Computed values

| compound | space group | theory | largest single-site spin moment (m_max) [Bohr magnetons] |
|---|---|---|---|
| Zn₁₄MgSi₁₃O₄₂ | #146 | r2SCAN+D3(BJ) | 0.138 |